Simulation summary

Cs₂NiIClBr₂ [Pm] / HSE06 / E_f: -1.4 eV per atom
IrAl₇ [Fm3̄m] / SevenNet-0 (machine-learned potential) / E_f: -0.2 eV per atom
A15 Cr₃Ru [Pm3̄n] / r2SCAN / E_f: 0.3 eV per atom
CuAg₂N [C2/m] / PBEsol / E_f: 0.6 eV per atom
Hf₃WCo₂Ge₃ [Amm2] / HSE06 / E_f: -0.5 eV per atom
Cd₂Hg₃S₂Te₃ [Cm] / PET-OMAD-S+D3(BJ) (machine-learned potential) / E_f: -0.2 eV per atom
TiMnPd6 [P4/mmm] / r2SCAN / E_f: -0.5 eV per atom
Ni₂BiCuIn₈ [P422] / rVV10 (remark: doubtful: it includes the strain energy of another functional's geometry) / E_f: 0.1 eV per atom
K3AlF6 [I4/m] / rev-vdW-DF2 (remark: doubtful: it includes the strain energy of another functional's geometry) / E_f: -3.3 eV per atom [experiment: K3AlF6 (tetragonal, I41/a): formation enthalpy = -3326.3 kJ/mol (298 K)]
NbCo4B2 [Cmmm], spins ferromagnetic / BEEF-vdW (remark: doubtful: it includes the strain energy of another functional's geometry) / E_f: -0.3 eV per atom
Hf₄InC₂As [P6̄m2] / rMS-RPBEl (remark: doubtful: it includes the strain energy of another functional's geometry) / E_f: -0.9 eV per atom
Co₂Ag₃Ni₃ [Amm2] / SCAN+rVV10 (remark: doubtful: it includes the strain energy of another functional's geometry) / E_f: 0.2 eV per atom
CrRh₂ [I4/mmm] / r2SCAN+rVV10 (remark: doubtful: it includes the strain energy of another functional's geometry) / E_f: 0.0 eV per atom
Au₁₂Zn₃Sn [P4/mmm] / LDA (remark: doubtful: it includes the strain energy of another functional's geometry) / E_f: -0.1 eV per atom
ordered Hg₀.₅Zn₀.₅Te [P3m1] / HSE06 (remark: doubtful: it includes the strain energy of another functional's geometry) / E_f: -0.4 eV per atom
Sr3SiH2 [Cmcm] / PBEsol+D3(BJ) (remark: doubtful: it includes the strain energy of another functional's geometry) / E_f: -0.5 eV per atom
Co₃Ga₂Al₂ [R3̄m] / r2SCAN / E_f: -0.3 eV per atom
Sc₃PtGa₅ [P6̄2m] / r2SCAN / E_f: -0.9 eV per atom
Pd4Ag2AlZn [P4/mmm] / rMS-RPBEl / E_f: -0.5 eV per atom
La₄PTe₃ [Cmmm] / PBEsol / E_f: -1.6 eV per atom
MnCo₅Al₆ [Cmmm] / PET-OMat-S (machine-learned potential) / E_f: -0.5 eV per atom
Zr₆In₂N [P4/mmm] / LDA (remark: doubtful: it includes the strain energy of another functional's geometry) / E_f: -0.8 eV per atom
PtPd3Te2Se6 [P1] / r2SCAN-L (remark: doubtful: it includes the strain energy of another functional's geometry) / E_f: -0.3 eV per atom
Fe₃CoNi₈ [Cmmm] / PET-OMat-S (machine-learned potential) / E_f: -0.1 eV per atom